Simulation summary

BEEF-vdW predicts that Rh2 Ti1 W3 in #42 has a heat of formation of 0.04 eV atom⁻¹.